Crystal	Space group	Case	Theory	Result
ilmenite-type ZnTiO3	R-3	-	r2SCAN	average volume per atom 10.4 Å^3/atom
cubic SrSnO3	Pm-3m	+3% biaxial strain in the (111) plane	SG4	electron effective mass m* 0.17 mₑ